CdI2-type silicon disulfide in P-3m1, trigonal by hybrid DFT (HSE06) => calculated minimum vertical band gap 2.866 eV
AsSbSeTe2 in Cm by PET-OMat-S (machine-learned potential) (remark: doubtful: it relaxed to a cell whose proportions differ from the given one's by over 8%) => cell volume per atom 31.7 Å³ per atom
fcc niobium by DFT (PBE) => DOS near E_F (about ±0.2 eV) 1.531 states/eV per atom, average Fermi velocity 4.883 10⁵ m/s
orthorhombic MnTaO2Se2 in Cmmm, orthorhombic by DFT (PBEsol) => calculated band gap 0.00 eV
rhombohedral Sn3PtS8 in R-3m, rhombohedral by DFT (PBE) => elastic constant C13 19.38 GPa, elastic constant C33 97.17 GPa, elastic constant C44 25.16 GPa, Voigt-Reuss-Hill Poisson ratio ν_VRH 0.230, speed of sound (longitudinal, polycrystalline) 4.002 km s⁻¹, transverse elastic wave velocity in the polycrystal 2.371 km s⁻¹
KSrZrNbO6 in P4/nmm by MACE-MPA-0 (machine-learned potential) => transverse elastic wave velocity in the polycrystal 4.060 km s⁻¹, elastic Debye temperature θ_D 557.1 K
VS2 in P-3m1, +1.2% biaxial strain in the (0001) plane by PBE+D3(BJ) => strain perpendicular to the (0001) plane -0.677 %
rhombohedral ordered LiCl0.5Br0.5 in R-3m, rhombohedral, +2.25% shear strain between [1-100] and [0001] by DFT (PBE) => average nearest-neighbor distance ⟨d_NN⟩ 2.613 Å, minimum first-shell coordination distance d_min of Cl 2.587 Å, longest Cl bond length in the first coordination shell 2.638 Å
CdI2-type magnesium iodide, -1% biaxial strain in the (0001) plane by PBE+D3(BJ) => electron band mass 0.46 m₀
cubic lanthanum trihydride by DFT (PBEsol) => lowest q = 0 optical phonon frequency ν_opt (minus sign if imaginary) 363.4 cm^-1
VMoSe4 in P-6m2, on the lattice of TaMoSe4 by DFT (LDA) => DOS near E_F (about ±0.2 eV) 0.278 states/eV per atom, near-E_F spin polarization -40.13 %, maximum site-projected spin moment 0.884 Bohr magnetons
MnFePtNi5 in P4/mmm, -1% biaxial strain in the (100) plane by PET-OMat-S (machine-learned potential) => cell volume per atom 11.6 Å³ per atom